Compound; Symmetry; System; Theory; Remark; Result
amorphous Al₂O₃ on an amorphous InGaZn₄O₇ substrate; -; "Ga atom (bonded to 4 O at 1.81 to 1.96 Å; 2.9 Å from the defect's centre; 0.1 Å into the amorphous InGaZn4O7 from the interface) at an O vacancy with added F (charge +1; 0.3 Å into the amorphous Al2O3 from the interface) in a stack"; HSE06 ΔSCF; "atoms' shifts narrowly missed their lab check; one small model of the interface"; Ga 2p BE shift vs. the same atom without the defect 0.50 eV
gaseous IrS; -; name: iridium monosulfide; binary-encounter-Bethe (BEB) theory on G0W0 levels//ωB97X-D3(BJ); not checked against measurements; "peak total electron-impact ionisation cross-section 11.1 Å²; electron impact energy at maximum σ_ion 64 eV"
diffusion of the interstitial B along the Σ11 (113)[1-10] symmetric tilt grain boundary in fluorite NiSi2; -; -; GGA-PBEsol; "not checked against measurements; some host atoms leave their sites in the lowest form"; migration energy along [332̄] 2.29 eV
short-circuited TiN(111)/wz-Al₀.₆₇Sc₀.₃₃N(0001)/TiN(111) heterostructure with each electrode terminated by its Ti plane; -; 8 cation planes thick, ordered alloy with zigzag chains of the rarer cation, rock-salt TiN strained to fit the film, single domain, with 1/3 O added for each outermost cation at its top interface, polarized away from the top interface; r2SCAN+rVV10; "not checked against measurements; the electrode is strained by up to 5.6%; an interface reacted; sensitive to spin; carriers spilled into the film in r2SCAN+rVV10, so barriers and fields reflect a pinned band edge, not the interface"; top-interface CBO shift from the stoichiometric-interface value -0.96 eV
oxalic-acid-induced cleavage of the Zn-O bond in the Zn(OH)(H₂O)₂-OSn(OH)₃ cluster model of an In, Ga, Zn or Sn oxide (e.g. IGZO or ITO), in aqueous solution; -; 3 additional explicit waters, etchant concentration 1 mol/L, via initial coordination of the entering group to the metal; r2SCAN-D4/SMD//B3LYP-D4; "this method missed its lab check; includes the metal's uptake of water; the metal may hold too few waters; forms with a further bridge, which can be much lower, were left out"; "complexation free energy at 25 °C (reactant complex minus separated reactants) -143.8 kJ mol⁻¹; Gibbs free energy change at 25 °C from the separated reactants to transition state 1 (Zn-O bond-forming step) -141.8 kJ mol⁻¹; free energy of the second transition state (formation of the Zn–O bond) relative to the isolated reactants at 25 °C -146.5 kJ mol⁻¹; Gibbs energy of the 2nd intermediate with respect to the infinitely separated reactants at 25 °C (bond retained, new group other than water coordinated to the metal) -155.6 kJ mol⁻¹; ΔG(TS3, Zn–O cleavage) vs. separated reactants at 25 °C -144.2 kJ mol⁻¹"
outward diffusion of N at the Al-terminated NiAl(100) surface; -; the most weakly bound atom of an adsorbed layer of 4.5 N atoms/nm² (3 per cell), with the others left on the surface, from its most stable site up to 2.15 Å deep to that on the surface; r2SCAN+rVV10 on rescaled rev-vdW-DF2 geometries; not checked against measurements; effective barrier for the overall process, ZPE not included 0.03 eV
gaseous InMe2(StBu); -; name: (tert-butanethiolato)dimethylindium; binary-encounter-Bethe (BEB) theory on G0W0 levels//ωB97X-D3(BJ); not checked against measurements; "total electron ionization cross section at 70 eV 27.4 Å²; total electron ionization cross section at 100 eV 26.3 Å²; total electron ionization cross section at 200 eV 20.6 Å²; total electron ionization cross section at 500 eV 12.0 Å²; total electron ionization cross section at 1000 eV 7.29 Å²"
rhombohedral indium gallium zinc oxide; R3m, No. 160; S_O, 1×10^20 uncharged defects per cm³ at oxygen positions with 1 Ga and 3 Zn in the first shell, ordered lattice; HSE06 (partly with r2SCAN force constants) + T-matrix and Boltzmann transport; "the same calculation in r2SCAN missed its lab check; the real, disordered material conducts heat much less well"; average phonon-defect relaxation rate 1/τ at 1.5 THz, mass mismatch only 0.026 ns⁻¹
hexagonal molybdenum phosphide; P6̄m2, No. 187; tantalum diffusion by exchange with a vacancy, substitutional on the Mo site, paired with V_Mo; RPBE on r2SCAN geometries; "the same calculation in r2SCAN missed its lab check; a structure wasn't relaxed in its final electronic state"; activation energy of diffusion at a fixed vacancy concentration 3.87 eV
O₃ on fluorinated α-Al₂O₃(11̄02) with 8.2 nm⁻² terminal F and 8.2 nm⁻² bridging F; -; associative (non-dissociative) adsorption at 0.82 nm⁻²; r2SCAN+rVV10; "the surface is metastable, as it has a lower form; a bond of the surface opens"; "surface deformation energy 0.72 eV; E(adsorbate in adsorbed geometry) − E(relaxed free adsorbate) 0.16 eV; interaction energy of the deformed adsorbate and surface -1.85 eV; nonlocal correlation contribution to the adsorption energy (dispersion) -0.14 eV; change in zero-point vibrational energy on adsorption 0.06 eV; highest-frequency harmonic mode of the adsorbate 1439 1/cm"
polar orthorhombic (Pca21) HfO₂ with La on 3.12% of the cation sites and V on 3.12% of the cation sites; -; fully relaxed at zero stress, one Hf₃₀LaVO₆₄ special quasirandom structure, uniform switching path that exchanges the polar and spacer layers; r²SCAN; "not checked against measurements; another path to the same state is lower"; activation barrier for ferroelectric switching 42.1 meV per formula unit
sulfur-doped 2H-MoSe₂ (P63/mmc) at a doping level of 3.2×10²⁰ atoms/cm³ (1% Se-site substitution); -; layered bulk, periodic dopants (q = 0), undoped r2SCAN+rVV10 cell, w/o SOC; LAK on r2SCAN+rVV10 geometries; the same calculation in HSE06 missed its lab check; computed shift in bandgap energy from the undoped to the doped crystal (host-like band edges) 0.000 eV